Simulation summary

Q: What does r²SCAN give for the Sc₂Pt₃Si₅(100) surface in Cmc2₁, orthorhombic?
A: The surface energy γ is 1.27 J/m².

Q: What does r²SCAN give for the CoGa₂(100) surface in P4/mmm, tetragonal?
A: The surface energy γ is 1.25 J/m².

Q: What does r²SCAN give for the Cs₁₂Hg₁₁ZnSb₁₂Se₃₆(111̄) surface in Cm, monoclinic?
A: The surface energy γ is 0.14 J/m².

Q: What does r²SCAN give for the Tl₂Te₃(201̄) surface in C2/c, monoclinic?
A: The surface energy γ is 0.22 J/m².

Task: estimate the r²SCAN result for the MgZrN₂(101̄4) surface in R3̄m, rhombohedral.
Answer: surface energy γ 1.27 J/m²

Task: estimate the r²SCAN result for the (110) surface of Rh5Ga2As in Pbam.
Answer: surface energy γ 1.76 J/m²

Q: What does r²SCAN give for the SmPtCd(112̄0) surface in P6̄2m, hexagonal?
A: The surface energy γ is 1.15 J/m².

Q: What does r²SCAN give for the NdMgCu₄(311) surface in F4̄3m, cubic?
A: The surface energy γ is 1.29 J/m².